First-principles data

We ran LDA on a bilayer of BiTeCl (Te-Bi-Cl from the bottom) sliding from AbC AcB to AbC BaC stacking (stacking sequence read from the bottom up, capital letters denote anions) (remark: not checked against measurements) and found that its peak shear stress τ_max, sliding from the AbC BaC stacking is 405 MPa.
We ran optB86b-vdW on monolayer HfS₂ on monolayer ZrS₂ (parallel, AbC AbC → AbC BcA sliding) (stacking order: bottom → top, anions: uppercase, in-plane lattices: strained to match) (remark: not checked against measurements) and found that its maximum restoring shear stress for interlayer sliding away from AbC AbC stacking is 479 MPa.